Simulation summary

monoclinic HfO2 (space group P21/c), Tc on Hf's site, charge -1, spin 1, about C1 symmetry, nucleus: Tc with 6 O at 2.00 to 2.23 Å, part of the defect and with the most spin; r²SCAN on HSE06 geometries (remark: transition-metal guests' couplings missed their lab check; the orbital term is left out, and may be large); A_iso(⁹⁹Tc) -358 MHz; ⁹⁹Tc dipolar hyperfine constant b (A∥ = a + 2b) 69.9 MHz
rutile GeO2 (space group P42/mnm), Tc on Ge's site, charge 0, spin 3/2, about D2h symmetry, nucleus: Tc with 6 O at 1.97 to 1.98 Å, part of the defect and with the most spin; DD-PBE0 on HSE06 geometries (remark: transition-metal guests' couplings missed their lab check; the orbital term is left out, and may be large); A_iso(⁹⁹Tc) -339 MHz; ⁹⁹Tc dipolar hyperfine constant b (A∥ = a + 2b) -5.65 MHz